Within HSE06@PBE, the (001) surface of GeO2 [P43212] (7.3 Å film) is found to have an ionization potential of 9.49 eV.
Within SCAN, a sheet of CdTeMoO6 [P-421m] (2 layers) is found to have an ionization potential of 8.32 eV.
The (100) surface of Bi2NbVO8 [I-4m2] (11.1 Å film) was studied in LDA, where its ionization potential equals 7.59 eV.
A sheet of WSSe [P3m1] (3 layers) was studied in r2SCAN (remark: doubtful), where its ionization potential equals 5.83 eV.
Within PBE, the (11-20) magnesium germanium nitride surface [P3m1] (9.6 Å film) is found to have an ionization potential of 4.80 eV.
Within r2SCAN, a sheet of InGaS2 [P63mc] (2 layers) (remark: doubtful) is found to have an ionization potential of 5.93 eV.
Within PBE+D3(BJ), a sheet of yttrium oxyiodide [P4/nmm] (3 layers) is found to have an ionization potential of 6.24 eV.
A (110) film of indium arsenide (about 11 Å thick, with Sb for the outermost As) was studied in PBEsol, where its ionization potential equals 4.49 eV.
Within HSE06@PBE, a sheet of In4Se3S [C2/m] (2 layers) is found to have an ionization potential of 6.11 eV.
the (001) scheelite-type hafnium germanate surface (5.3 Å film) was studied in LDA, where its ionization potential equals 7.58 eV.
A sheet of Bi2Sb2Se3Te3 was studied in r2SCAN (remark: doubtful), where its ionization potential equals 5.50 eV.
A bismuth dopant on a lead site in a sheet of PbFI (under +1.5% of biaxial strain in its plane, 1 in 8) was studied in PW91 (remark: doubtful), where its ionization potential equals 5.19 eV.
A (001) film of indium tantalate (about 8 Å thick, with Te for the outermost O) was studied in HSE06@PBE, where its ionization potential equals 4.99 eV.
A sheet of Ge2AsP was studied in HSE06, where its ionization potential equals 5.82 eV.
Within optB88-vdW, a sheet of 1T-HfS2 [P-3m1] (1 layer) is found to have an ionization potential of 6.58 eV.
Within PBEsol, the (100) hafnium oxide surface [Pca2_1] (10.5 Å film) is found to have an ionization potential of 7.08 eV.